r²SCAN run on excess Ti atom in non-crystalline HfAl2O5, Fermi level at mid-gap (remark: not checked against measurements; a learned potential made the glass) finished: energetically favoured charge state = 4 e